Calculated properties

When a Zn atom (in C2H5Zn; bonded to C, and to 2 O of the surface) of reacted ZnEt2 (split into C2H5Zn (on O) and C2H5 (on Zn)) on hydroxylated wz-ZnO(0001) (5.6 μ-OH nm⁻²) (coverage 0.92 per nm²) is calculated with r2SCAN ΔSCF on r2SCAN+rVV10 geometries (remark: its lab check passed, but had no case like this; the slab has an unscreened polarization field; the slab's own field lowers the top's lines by roughly 0.2 eV against the substrate's; its calibration, in a metal, may not carry over; other products may be lower), the core-level Zn 2p3/2 binding energy (from the vacuum level of the adsorbate-free surface, calibrated to one measured line) is 1024.80 eV.